{"formula": "BaAgGe", "sg": "Pmma", "xc": "DFT-r2SCAN", "ħω_p [eV]": 3.41, "square root of the mean-square Fermi velocity [×10⁵ m/s]": 6.56, "product of electrical resistivity ρ and carrier mean free path λ [×10⁻¹⁶ Ω m²]": 29.3, "ωp,min [eV]": 2.49, "maximum plasma frequency [eV]": 4.71, "ρλ product along the best axis [×10⁻¹⁶ Ω m²]": 16.4}
{"formula": "Y₂PdTe", "sg": "R-3m, No. 166", "xc": "r2SCAN+rVV10", "ħω_p [eV]": 2.91, "square root of the mean-square Fermi velocity [×10⁵ m/s]": 3.56, "product of electrical resistivity ρ and carrier mean free path λ [×10⁻¹⁶ Ω m²]": 23.4, "ωp,min [eV]": 2.73, "maximum plasma frequency [eV]": 3.24, "ρλ product along the best axis [×10⁻¹⁶ Ω m²]": 19.9}
{"formula": "Ba₂IrPtZn₆", "sg": "Fm-3m, No. 225", "xc": "DFT-r2SCAN", "ħω_p [eV]": 3.54, "square root of the mean-square Fermi velocity [×10⁵ m/s]": 7.33, "product of electrical resistivity ρ and carrier mean free path λ [×10⁻¹⁶ Ω m²]": 31.2}
{"formula": "ordered BaGa₁.₅Al₂.₅", "sg": "Ibam, No. 72", "xc": "DFT-r2SCAN", "ħω_p [eV]": 3.38, "square root of the mean-square Fermi velocity [×10⁵ m/s]": 6.59, "product of electrical resistivity ρ and carrier mean free path λ [×10⁻¹⁶ Ω m²]": 30.2, "ωp,min [eV]": 2.02, "maximum plasma frequency [eV]": 4.01, "ρλ product along the best axis [×10⁻¹⁶ Ω m²]": 22.5}